Relaxed structures from a DFT study of interstitial Cu at the In core of the 30° Shockley partial in InP (F-43m)

They can include metastable forms and reference structures, such as a clean host or a free molecule. Learned potentials proposed many of the starting structures, and made any amorphous part.

The defect in the perfect supercell (CuIn288P288, charge +1), relaxed in r2SCAN:
577
Lattice="21.7031 -20.4618 0 21.7031 20.4618 0 0 0 16.707" pbc="T T T"
P 21.704 -17.903 0
In 24.117 -17.051 0
P 16.88 -14.491 0
P 24.114 -14.494 0
In 19.293 -13.639 0
In 26.526 -13.643 0
P 12.057 -11.083 0
P 19.291 -11.083 0
P 26.523 -11.085 0.001
In 14.469 -10.23 0
In 21.702 -10.231 0
In 28.932 -10.235 0.003
P 14.468 -7.673 0
P 21.701 -7.674 0
P 28.93 -7.676 0.003
In 9.647 -6.821 -0.001
In 16.88 -6.821 0
In 24.111 -6.821 0.001
In 31.335 -6.825 0.013
P 9.646 -4.263 -0.001
P 16.88 -4.264 0
P 24.112 -4.264 0.002
P 38.596 -4.269 0.022
In 12.058 -3.411 -0.001
In 19.29 -3.411 0.001
In 26.52 -3.409 0.004
In 33.752 -3.405 0.016
P 4.823 -0.853 -0.001
P 12.057 -0.853 0
P 19.291 -0.853 0
P 26.523 -0.852 0.002
P 40.997 -0.849 0.003
In 0.006 0.004 0.001
In 7.235 -0.001 -0.001
In 14.469 -0.002 0
In 21.701 -0.001 0.001
In 28.931 0.004 0.004
In 36.171 0.014 0.011
P 7.234 2.556 0
P 14.468 2.557 0
P 21.702 2.557 0.001
P 28.936 2.559 0.002
P 36.171 2.565 0.002
In 9.646 3.407 0
In 16.879 3.409 -0.001
In 24.113 3.41 0.001
In 31.345 3.415 0.004
In 38.585 3.416 0.003
P 9.645 5.966 0.001
P 16.879 5.97 -0.001
P 24.115 5.967 0.001
P 31.348 5.97 0.001
In 12.055 6.813 0.002
In 19.293 6.814 0.002
In 26.526 6.821 0.001
In 33.759 6.823 0
P 12.055 9.374 0.004
P 19.296 9.374 0.005
P 26.527 9.378 0.001
In 14.466 10.216 0.01
In 21.708 10.227 0.001
In 28.939 10.231 0.001
P 14.478 12.778 0.023
P 21.708 12.786 0.004
P 28.939 12.788 0
In 16.885 13.637 0.011
In 24.121 13.641 0
In 19.305 17.059 0.009
In 20.5 -17.048 2.089
P 20.498 -14.493 2.088
P 27.731 -14.495 2.088
In 15.674 -13.639 2.089
In 22.91 -13.641 2.088
P 15.674 -11.083 2.088
P 22.908 -11.084 2.088
P 30.141 -11.086 2.09
In 10.852 -10.23 2.088
In 18.085 -10.23 2.088
In 25.318 -10.232 2.089
P 10.852 -7.673 2.088
P 18.085 -7.674 2.088
P 25.317 -7.674 2.089
P 32.551 -7.677 2.092
In 13.263 -6.821 2.088
In 20.495 -6.821 2.088
In 27.725 -6.821 2.092
In 34.958 -6.825 2.102
P 6.028 -4.263 2.087
P 13.262 -4.263 2.088
P 20.497 -4.263 2.09
P 27.734 -4.263 2.088
P 34.971 -4.267 2.09
In 8.441 -3.411 2.087
In 15.674 -3.411 2.088
In 22.907 -3.411 2.091
In 30.143 -3.408 2.091
In 37.379 -3.402 2.101
P 1.208 -0.852 2.088
P 8.44 -0.853 2.088
P 15.674 -0.853 2.088
P 22.908 -0.853 2.09
P 30.143 -0.853 2.089
P 37.38 -0.848 2.091
In 3.621 0.001 2.088
In 10.852 -0.002 2.088
In 18.084 -0.001 2.088
In 25.317 0.001 2.091
In 32.552 -0.001 2.091
In 39.793 0.007 2.092
P 3.618 2.558 2.088
P 10.851 2.556 2.088
P 18.085 2.558 2.087
P 25.319 2.558 2.09
P 32.556 2.555 2.088
P 39.79 2.561 2.089
In 6.03 3.409 2.088
In 13.263 3.406 2.089
In 20.496 3.407 2.089
In 27.729 3.412 2.091
In 34.964 3.416 2.091
P 13.263 5.965 2.089
P 20.498 5.966 2.09
P 27.731 5.968 2.09
P 34.965 5.971 2.088
In 8.439 6.817 2.089
In 15.674 6.813 2.091
In 22.909 6.819 2.089
In 30.142 6.821 2.09
P 15.677 9.373 2.093
P 22.911 9.377 2.09
P 30.144 9.378 2.089
In 10.847 10.225 2.093
In 18.088 10.225 2.091
In 25.323 10.23 2.089
P 18.09 12.786 2.093
P 25.323 12.788 2.089
In 20.503 13.641 2.09
In 27.735 13.641 2.088
P 20.503 16.198 2.092
In 22.916 17.054 2.089
P 21.705 -17.903 4.176
In 24.117 -17.05 4.176
P 16.88 -14.492 4.177
P 24.115 -14.494 4.176
In 19.293 -13.639 4.176
In 26.526 -13.642 4.177
P 12.057 -11.083 4.176
P 19.291 -11.083 4.177
P 26.524 -11.084 4.177
In 14.468 -10.23 4.176
In 21.702 -10.231 4.177
In 28.934 -10.233 4.178
P 14.468 -7.673 4.176
P 21.701 -7.673 4.177
P 28.934 -7.675 4.178
In 9.647 -6.821 4.176
In 16.88 -6.821 4.177
In 24.111 -6.82 4.177
In 31.341 -6.822 4.179
P 9.645 -4.263 4.176
P 16.879 -4.263 4.177
P 24.117 -4.263 4.178
P 31.35 -4.265 4.179
P 38.588 -4.264 4.178
In 4.828 -3.41 4.176
In 12.057 -3.412 4.176
In 19.29 -3.41 4.177
In 26.527 -3.409 4.179
In 33.756 -3.407 4.181
P 4.824 -0.853 4.176
P 12.057 -0.854 4.177
P 19.29 -0.852 4.177
P 26.526 -0.853 4.178
P 33.762 -0.853 4.179
P 40.998 -0.851 4.178
In 0.005 0.003 4.176
In 7.237 -0.001 4.176
In 14.468 -0.003 4.177
In 21.701 -0.001 4.178
In 28.935 0.001 4.178
In 36.171 0.008 4.178
P 7.235 2.557 4.177
P 14.469 2.556 4.177
P 21.702 2.557 4.178
P 28.937 2.557 4.178
P 36.172 2.562 4.177
In 9.646 3.407 4.177
In 16.88 3.406 4.177
In 24.112 3.41 4.178
In 31.348 3.408 4.178
In 38.584 3.415 4.177
P 9.645 5.966 4.177
P 16.881 5.965 4.178
P 24.114 5.968 4.177
P 31.349 5.965 4.177
In 12.056 6.815 4.177
In 19.292 6.817 4.177
In 26.525 6.821 4.177
In 33.759 6.823 4.176
P 12.057 9.375 4.178
P 19.294 9.376 4.178
P 26.527 9.378 4.177
In 14.466 10.224 4.178
In 21.706 10.229 4.177
In 28.938 10.232 4.177
P 14.472 12.784 4.179
P 21.706 12.787 4.177
P 28.939 12.789 4.176
In 16.882 13.64 4.178
In 24.119 13.641 4.176
P 24.118 16.198 4.176
In 19.297 17.056 4.177
In 20.5 -17.048 6.264
P 20.498 -14.493 6.265
P 27.732 -14.495 6.265
In 15.674 -13.639 6.265
In 22.91 -13.641 6.265
P 15.674 -11.083 6.265
P 22.908 -11.084 6.265
P 30.141 -11.086 6.265
In 10.852 -10.23 6.265
In 18.085 -10.23 6.265
In 25.318 -10.232 6.265
P 10.852 -7.673 6.265
P 18.085 -7.674 6.265
P 25.317 -7.674 6.265
P 32.551 -7.677 6.265
In 13.263 -6.821 6.265
In 20.495 -6.821 6.265
In 27.725 -6.821 6.264
In 34.958 -6.825 6.256
P 6.028 -4.263 6.266
P 13.262 -4.263 6.265
P 20.497 -4.263 6.265
P 27.735 -4.263 6.269
P 34.972 -4.267 6.271
In 8.441 -3.411 6.265
In 15.674 -3.411 6.265
In 22.907 -3.41 6.265
In 30.143 -3.408 6.267
In 37.379 -3.401 6.255
P 1.208 -0.852 6.264
P 8.44 -0.853 6.265
P 15.674 -0.853 6.266
P 22.908 -0.853 6.266
P 30.143 -0.853 6.268
P 37.38 -0.848 6.264
In 3.621 0.001 6.264
In 10.852 -0.002 6.265
In 18.084 -0.001 6.266
In 25.317 0.001 6.265
In 32.553 -0.001 6.268
In 39.793 0.007 6.263
P 3.618 2.558 6.265
P 10.851 2.556 6.265
P 18.085 2.558 6.267
P 25.319 2.558 6.266
P 32.556 2.554 6.268
P 39.79 2.561 6.265
In 6.03 3.409 6.265
In 13.263 3.406 6.265
In 20.496 3.408 6.266
In 27.729 3.412 6.265
In 34.964 3.416 6.263
P 13.263 5.965 6.265
P 20.498 5.966 6.265
P 27.731 5.968 6.265
P 34.965 5.971 6.264
In 8.439 6.817 6.265
In 15.675 6.813 6.265
In 22.909 6.819 6.266
In 30.142 6.821 6.264
P 15.677 9.373 6.263
P 22.911 9.377 6.265
P 30.144 9.378 6.264
In 10.847 10.225 6.263
In 18.088 10.226 6.264
In 25.323 10.23 6.265
P 18.09 12.786 6.263
P 25.323 12.788 6.264
In 20.503 13.641 6.264
In 27.735 13.641 6.265
P 20.503 16.198 6.262
In 22.916 17.054 6.263
In 31.335 -6.825 8.345
P 38.596 -4.268 8.333
In 33.754 -3.406 8.346
In 36.171 0.015 8.344
In 14.466 10.216 8.346
P 14.478 12.778 8.335
P 21.709 12.786 8.35
In 16.885 13.638 8.346
In 19.305 17.06 8.345
P 21.704 -17.902 8.353
In 24.117 -17.051 8.353
P 16.88 -14.491 8.353
P 24.115 -14.494 8.353
In 19.293 -13.639 8.353
In 26.526 -13.643 8.353
P 12.057 -11.083 8.353
P 19.291 -11.083 8.353
P 26.523 -11.085 8.354
In 14.469 -10.23 8.353
In 21.702 -10.231 8.353
In 28.933 -10.235 8.352
P 14.468 -7.673 8.353
P 21.701 -7.674 8.354
P 28.93 -7.676 8.354
In 9.647 -6.821 8.353
In 16.88 -6.821 8.354
In 24.111 -6.821 8.353
P 9.646 -4.263 8.354
P 16.88 -4.264 8.353
P 24.112 -4.264 8.354
P 31.351 -4.267 8.364
In 4.824 -3.41 8.354
In 12.058 -3.411 8.353
In 19.29 -3.411 8.353
In 26.52 -3.409 8.352
P 4.823 -0.853 8.354
P 12.057 -0.853 8.354
P 19.291 -0.853 8.354
P 26.523 -0.852 8.354
P 33.765 -0.854 8.364
P 40.997 -0.849 8.351
In 0.006 0.004 8.351
In 7.236 -0.001 8.354
In 14.469 -0.002 8.354
In 21.701 -0.001 8.354
In 28.931 0.004 8.352
P 7.234 2.557 8.354
P 14.468 2.557 8.354
P 21.702 2.557 8.354
P 28.936 2.559 8.354
P 36.171 2.566 8.353
In 9.646 3.407 8.353
In 16.879 3.409 8.356
In 24.113 3.41 8.354
In 31.345 3.415 8.352
In 38.585 3.416 8.352
P 9.645 5.966 8.353
P 16.879 5.97 8.357
P 24.115 5.968 8.354
P 31.348 5.97 8.353
In 12.055 6.813 8.352
In 19.293 6.814 8.353
In 26.526 6.821 8.353
In 33.759 6.823 8.353
P 12.055 9.374 8.352
P 19.296 9.374 8.35
P 26.527 9.378 8.353
In 21.708 10.227 8.353
In 28.939 10.231 8.353
P 28.939 12.788 8.353
In 24.121 13.641 8.352
P 24.112 16.198 8.355
In 20.502 -17.047 10.441
P 20.498 -14.492 10.442
P 27.73 -14.496 10.442
In 15.675 -13.639 10.441
In 22.91 -13.641 10.441
P 15.674 -11.083 10.442
P 22.908 -11.084 10.442
P 30.136 -11.088 10.442
In 10.852 -10.23 10.441
In 18.086 -10.231 10.442
In 25.318 -10.232 10.442
P 10.852 -7.673 10.441
P 18.085 -7.674 10.442
P 25.317 -7.675 10.442
P 32.528 -7.684 10.442
In 34.93 -6.869 10.386
In 13.264 -6.821 10.441
In 20.495 -6.821 10.442
In 27.724 -6.821 10.442
P 6.029 -4.264 10.442
P 13.263 -4.264 10.442
P 20.496 -4.264 10.442
P 27.724 -4.264 10.442
In 8.441 -3.411 10.442
In 15.674 -3.412 10.442
In 22.906 -3.41 10.442
In 30.126 -3.403 10.438
In 37.41 -3.362 10.385
P 1.204 -0.854 10.441
P 8.441 -0.853 10.442
P 15.674 -0.853 10.442
P 22.907 -0.853 10.442
P 30.138 -0.849 10.443
P 37.378 -0.826 10.441
In 3.619 -0.001 10.442
In 10.852 -0.001 10.442
In 18.085 -0.001 10.442
In 25.316 0.001 10.442
In 32.542 0.013 10.439
In 39.799 0.013 10.436
P 3.617 2.556 10.442
P 10.852 2.558 10.442
P 18.085 2.558 10.443
P 25.319 2.558 10.443
P 32.552 2.565 10.442
P 39.79 2.565 10.442
In 6.029 3.408 10.442
In 13.263 3.408 10.442
In 20.497 3.407 10.443
In 27.729 3.412 10.442
In 34.964 3.417 10.441
P 13.263 5.969 10.442
P 20.498 5.966 10.442
P 27.731 5.969 10.442
P 34.966 5.971 10.441
In 8.438 6.814 10.441
In 15.673 6.819 10.445
In 22.91 6.818 10.442
In 30.142 6.822 10.442
P 15.676 9.387 10.441
P 22.911 9.377 10.441
P 30.143 9.379 10.442
In 10.842 10.216 10.437
In 18.096 10.215 10.44
In 25.323 10.23 10.442
P 18.101 12.778 10.422
P 25.322 12.788 10.441
In 20.515 13.636 10.439
In 27.735 13.641 10.442
P 20.489 16.194 10.44
In 22.91 17.053 10.444
P 34.987 -4.28 10.486
P 21.7 -17.907 12.53
In 24.114 -17.054 12.53
P 16.88 -14.491 12.53
P 24.113 -14.496 12.53
In 19.293 -13.639 12.53
In 26.524 -13.645 12.53
P 12.057 -11.083 12.53
P 19.291 -11.083 12.53
P 26.522 -11.086 12.531
In 14.469 -10.23 12.53
In 21.702 -10.231 12.53
In 28.932 -10.236 12.531
P 14.468 -7.674 12.53
P 21.701 -7.674 12.53
P 28.929 -7.676 12.532
In 9.647 -6.821 12.53
In 16.88 -6.821 12.53
In 24.11 -6.821 12.531
In 31.333 -6.824 12.533
Cu 36.199 -5.132 12.529
P 9.646 -4.263 12.53
P 16.88 -4.264 12.53
P 24.111 -4.264 12.531
P 31.321 -4.269 12.533
P 38.54 -4.278 12.531
In 4.825 -3.41 12.53
In 12.058 -3.411 12.53
In 19.29 -3.411 12.531
In 26.518 -3.408 12.532
In 33.692 -3.364 12.535
P 4.823 -0.853 12.53
P 12.057 -0.853 12.53
P 19.291 -0.853 12.531
P 26.522 -0.852 12.532
P 40.985 -0.854 12.531
P 33.756 -0.827 12.533
In 0.002 -0.002 12.53
In 7.236 0 12.53
In 14.469 -0.002 12.53
In 21.701 -0.001 12.531
In 28.929 0.005 12.532
In 36.169 0.014 12.531
P 7.236 2.558 12.53
P 14.469 2.557 12.53
P 21.702 2.557 12.531
P 28.935 2.56 12.531
P 36.171 2.565 12.531
In 9.648 3.41 12.53
In 16.879 3.408 12.531
In 24.113 3.41 12.531
In 31.344 3.415 12.531
In 38.585 3.416 12.531
P 9.648 5.971 12.531
P 16.88 5.969 12.531
P 24.115 5.967 12.531
P 31.348 5.97 12.531
In 12.059 6.819 12.53
In 19.294 6.814 12.531
In 26.526 6.821 12.531
In 33.759 6.824 12.53
P 12.054 9.387 12.531
P 19.296 9.375 12.531
P 26.527 9.378 12.53
In 14.469 10.213 12.531
In 21.71 10.226 12.531
In 28.939 10.231 12.53
P 14.467 12.834 12.532
P 21.708 12.785 12.531
P 28.939 12.788 12.53
In 16.949 13.591 12.53
In 24.122 13.64 12.53
P 24.113 16.198 12.53
In 19.308 17.057 12.53
In 20.501 -17.048 14.619
P 20.498 -14.492 14.618
P 27.73 -14.496 14.619
In 15.675 -13.638 14.619
In 22.91 -13.641 14.618
P 15.674 -11.083 14.618
P 22.907 -11.084 14.618
P 30.136 -11.088 14.62
In 10.852 -10.23 14.618
In 18.085 -10.231 14.618
In 25.317 -10.232 14.619
P 10.852 -7.673 14.618
P 18.085 -7.674 14.619
P 25.316 -7.675 14.619
P 32.528 -7.684 14.623
In 13.263 -6.821 14.618
In 20.495 -6.821 14.619
In 27.724 -6.821 14.622
P 6.029 -4.264 14.618
P 13.263 -4.264 14.618
P 20.496 -4.264 14.619
P 27.723 -4.264 14.621
P 34.986 -4.279 14.585
In 8.441 -3.411 14.618
In 15.674 -3.412 14.619
In 22.905 -3.411 14.62
In 30.126 -3.403 14.627
P 1.204 -0.854 14.618
P 8.44 -0.853 14.618
P 15.674 -0.853 14.619
P 22.907 -0.853 14.62
P 30.138 -0.849 14.621
P 37.378 -0.826 14.622
In 3.619 -0.001 14.618
In 10.852 -0.001 14.618
In 18.085 -0.002 14.619
In 25.316 0.001 14.621
In 32.542 0.013 14.627
In 39.799 0.013 14.626
P 3.617 2.556 14.618
P 10.852 2.558 14.618
P 18.085 2.558 14.619
P 25.319 2.558 14.62
P 32.552 2.565 14.621
P 39.79 2.564 14.62
In 6.029 3.408 14.618
In 13.263 3.408 14.618
In 20.497 3.407 14.62
In 27.729 3.412 14.62
In 34.964 3.417 14.62
P 13.262 5.969 14.619
P 20.498 5.966 14.62
P 27.731 5.969 14.619
P 34.966 5.971 14.618
In 8.438 6.814 14.62
In 15.673 6.819 14.617
In 22.91 6.818 14.62
In 30.142 6.822 14.62
P 15.676 9.387 14.622
P 22.911 9.377 14.62
P 30.143 9.379 14.619
In 10.842 10.216 14.626
In 18.096 10.215 14.622
In 25.324 10.23 14.619
P 18.1 12.778 14.64
P 25.323 12.788 14.619
In 20.515 13.636 14.622
In 27.735 13.641 14.619
P 20.489 16.194 14.621
In 22.91 17.053 14.616
In 34.931 -6.868 14.679
In 37.409 -3.363 14.677
P 31.35 -4.267 16.702
In 4.824 -3.41 16.705
P 33.764 -0.853 16.702
P 24.112 16.198 16.705
